{"compound": "gas-phase reaction LaF → La + F", "method": "PBE0-D3(BJ)", "La-F bond length to the leaving ligand in the reactant [Å]": 2.025, "Σ(Wiberg-Mayer bond orders) to the leaving ligand": 1.07, "relaxed bond force constant k_relaxed for the bond that dissociates [N/m]": 309, "q_Bader(LG), reactant (LG = leaving group) [e]": -0.74, "electronic bond dissociation energy without fragment relaxation [kJ/mol]": 654}